PBEsol predicts that C substituting for N (site 1 of 3) in Sc3In2N5 (R-3m) (20% C) has a lattice constant a of 3.238 Å, a lattice constant c of 39.68 Å, a mean distance from the doped site to its 6 nearest neighbours of 2.343 Å and a change in volume per atom of 2.248 %. PBE predicts that a substitutional phosphorus impurity at the sulfur site (P<sub>S</sub>) in sphalerite (zinc sulphide) (x_P = 6.25%) has a lattice constant a of 5.442 Å, a mean distance from the doped site to its 4 nearest neighbours of 2.317 Å and a change in volume per atom of 0.110 %. PBEsol gives Al<sub>3</sub>PAs<sub>2</sub> (P3m1) (biaxially strained by +1.2% in the (0001) plane ({111} in cubic notation)) a lattice constant a of 4.015 Å and a lattice constant c of 9.652 Å. r2SCAN gives Ga2NP (P3m1) a lattice constant a of 3.527 Å and a lattice constant c of 11.59 Å. r²SCAN+D3(BJ) predicts that Ti<sub>2</sub>Sn<sub>2</sub>S<sub>5</sub>Se<sub>3</sub> (Pm) has a lattice constant a of 6.359 Å, a lattice constant b of 3.581 Å, a lattice constant c of 11.85 Å, a density of 4.494 g/cm³, a mean distance to the nearest neighbour of 2.502 Å and a β of the conventional cell of 90.71 °. PBE predicts that gallium(III) nitride has a lattice constant a of 3.218 Å, a lattice constant c of 5.242 Å, a density of 5.916 g/cm³, a mean distance to the nearest neighbour of 1.967 Å and a shortest distance between two atoms of 1.967 Å. Experimentally, it has a = 3.189, c = 5.186 Å (wurtzite, single crystal, 5e+19 carriers per cm³, 298 K, high-pressure grown platelets) and a density of 6.1 g/cm³ (298 K). PBE gives ordered NiGe<sub>0.25</sub>Si<sub>0.75</sub> (R3) a lattice constant a of 6.436 Å and a lattice constant c of 8.013 Å. PBE+D3(BJ) gives a substitutional tellurium impurity at the selenium site (Te<sub>Se</sub>) (site 5 of 6) in ordered Sb<sub>2</sub>S<sub>1.5</sub>Se<sub>1.5</sub> (Pm) (sublattice concentration 1/12) a lattice constant a of 11.16 Å, a lattice constant b of 3.926 Å, a lattice constant c of 11.44 Å, a mean distance from the doped site to its 3 nearest neighbours of 2.924 Å and a change in volume per atom of 1.004 %. PBE gives Sn substituting for Al in wurtzite AlN (P63mc) (1 in 18) a lattice constant a of 3.154 Å, a lattice constant c of 5.094 Å, a mean distance from the doped site to its 4 nearest neighbours of 2.173 Å and a change in volume per atom of 3.223 %. r2SCAN predicts that N substituting for O (1-fold site) in Pb2CuTeO6 (I4/m) (1 in 30) has a lattice constant a of 5.405 Å, a lattice constant c of 8.980 Å, a mean distance from the doped site to its nearest neighbour of 1.993 Å and a change in volume per atom of 1.278 %. r2SCAN gives Pb<sub>2</sub>SnSe<sub>2</sub>Te (C2/m) a lattice constant a of 7.645 Å, a lattice constant b of 13.24 Å and a lattice constant c of 4.411 Å. PBEsol gives a substitutional silicon impurity at the manganese site (Si<sub>Mn</sub>) in Ir<sub>4</sub>Mn<sub>3</sub>Al (Im-3m) (sublattice concentration 1/12) a lattice constant a of 5.989 Å, a mean distance from the doped site to its 8 nearest neighbours of 2.545 Å and a change in volume per atom of -0.185 %. LDA gives Si substituting for As (site 3 of 3) in In6PAs5 (P2) (1 in 10) a lattice constant a of 5.993 Å, a lattice constant b of 5.983 Å, a lattice constant c of 9.486 Å, a mean distance from the doped site to its 4 nearest neighbours of 2.542 Å and a change in volume per atom of -0.563 %. PBE gives a substitutional silver impurity at the palladium site (Ag<sub>Pd</sub>) (site 2 of 3) in SrZrPd<sub>4</sub>Ga<sub>4</sub> (Cmm2) (sublattice concentration 1/12) a lattice constant a of 5.896 Å, a lattice constant b of 5.901 Å, a lattice constant c of 10.93 Å, a mean distance from the doped site to its 5 nearest neighbours of 2.693 Å and a change in volume per atom of 0.710 %. PBE predicts that thallium(I) iodide (Fm-3m) has a lattice constant a of 7.122 Å, a density of 6.091 g/cm³, a mean distance to the nearest neighbour of 3.561 Å and a shortest distance between two atoms of 3.561 Å. Experimentally, TlI (Cmcm) has a density of 7.1 g/cm³ (298 K). r2SCAN predicts that Hf<sub>2</sub>N<sub>2</sub>Se (P-3m1) has a lattice constant a of 3.601 Å, a lattice constant c of 6.614 Å, a density of 10.37 g/cm³, a mean distance to the nearest neighbour of 2.277 Å and a shortest distance between two atoms of 2.122 Å.